Simulation summary

electron-induced dipolar dissociation of gaseous PI3 into I⁻ and PI2⁺ by CCSD(T)//ωB97X-D3(BJ) (remark: not checked against measurements) → E_th (thermochemical, 0 K) 6.91 eV
gas-phase dissociative ionization e⁻ + InMe(OMe)2 → InMe(OMe) + OCH3⁺ (rearranged) + 2 e⁻ by r2SCAN-D4//ωB97X-D3(BJ) (remark: not checked against measurements) → E_th (thermochemical, 0 K) 10.24 eV
Y(NH2)2⁺ + NH2⁻ channel in the electron-impact ion-pair dissociation of gas-phase Y(NH2)3 by r2SCAN-D4//ωB97X-D3(BJ) (remark: not checked against measurements) → E_th (thermochemical, 0 K) 8.86 eV
dissociative electron ionisation of an isolated WHCl4 molecule into WCl4⁺, atomic hydrogen and 2 outgoing electrons by r2SCAN-D4//ωB97X-D3(BJ) (remark: not checked against measurements) → E_th (thermochemical, 0 K) 9.89 eV
electron-induced dipolar dissociation of gaseous AsH2 into H⁻ and AsH⁺ by r2SCAN-D4//ωB97X-D3(BJ) (remark: not checked against measurements) → E_th (thermochemical, 0 K) 12.05 eV
dissociation of an isolated AlH2(PH3) molecule into AlH(PH3) and H⁻ upon capture of a free electron by ωB97M-V//ωB97X-D3(BJ) (remark: not checked against measurements) → E_th (thermochemical, 0 K) 1.46 eV
gas-phase dissociative ionization e⁻ + Zn(EtCp)2 → Zn(EtCp)⁺ + EtCp + 2 e⁻ by ωB97M-V//ωB97X-D3(BJ) (remark: not checked against measurements) → E_th (thermochemical, 0 K) 9.83 eV
gas-phase dissociative ionization e⁻ + Hf(CF3)(OMe)3 → Hf(CF3)(OMe)2⁺ (rearranged) + OCH3 + 2 e⁻ by PBE0-D3(BJ)//ωB97X-D3(BJ) (remark: not checked against measurements) → E_th (thermochemical, 0 K) 10.18 eV
gas-phase dissociative ionization e⁻ + MoCl(NMe2) → Mo(NMe2)⁺ + Cl + 2 e⁻ by CCSD(T)//ωB97X-D3(BJ) (remark: not checked against measurements) → E_th (thermochemical, 0 K) 10.71 eV
gas-phase dissociative ionization e⁻ + PhSH → Ph⁺ + SH + 2 e⁻, parent molecule: benzenethiol by PBE0-D3(BJ)//ωB97X-D3(BJ) (remark: not checked against measurements) → E_th (thermochemical, 0 K) 11.93 eV
gas-phase dissociative electron attachment e⁻ + Et2S2 → CH3CH2SSCH2CH2⁻ (as loosely held pieces) + H, parent molecule: diethyl disulfide by CCSD(T)//ωB97X-D3(BJ) (remark: not checked against measurements) → E_th (thermochemical, 0 K) 2.00 eV
dissociation of an isolated NbO2Cl molecule into NbOCl and O⁻ upon capture of a free electron by r2SCAN-D4//ωB97X-D3(BJ) (remark: not checked against measurements) → E_th (thermochemical, 0 K) 5.34 eV
dissociation of an isolated HfF2Cl2 molecule into HfFCl2 and F⁻ upon capture of a free electron by B2GP-PLYP-D3(BJ)//ωB97X-D3(BJ) (remark: not checked against measurements) → E_th (thermochemical, 0 K) 3.52 eV
dissociative electron ionisation of an isolated GeClBr2 molecule into GeBr2⁺, atomic chlorine and 2 outgoing electrons by CCSD(T)//ωB97X-D3(BJ) (remark: not checked against measurements) → E_th (thermochemical, 0 K) 11.64 eV
gas-phase MgCl⁺ production via e⁻ + MgCl(NH2) → MgCl⁺ + NH2 + 2e⁻ by ωB97M-V//ωB97X-D3(BJ) (remark: not checked against measurements) → E_th (thermochemical, 0 K) 11.23 eV
gas-phase dissociative ionization e⁻ + Si(OH)2(OMe) → Si(OH)2 + OCH3⁺ (rearranged) + 2 e⁻ by B2GP-PLYP-D3(BJ)//ωB97X-D3(BJ) (remark: not checked against measurements) → E_th (thermochemical, 0 K) 10.06 eV